Calculated properties

a mean-field microkinetic model on RPBE//rev-vdW-DF2 (worse than guessing on published processes) run on tungsten thermal ALD on the W(110) surface by alternating WCl6 and (CH3)3CNH2 pulses, doses: 10 Pa for 2 s then 100 Pa for 10 s, with 5 s purges (remark: this model missed its lab check; no growth of W, with solid WCl2 favoured; that may be false, as this functional puts deposition too far uphill) finished: net W deposition per ALD cycle at 100 °C = 0.00 atoms/nm², net W deposition per ALD cycle at 200 °C = 0.00 atoms/nm²